DFT results

We ran r2SCAN+rVV10 on atomic Cl adsorbed on GaAs(100)-(2×2), ending in As-S pairs (coverage 0.78 per nm²) and found that its shortest bond from adsorbate Cl to surface As is 2.25 Å.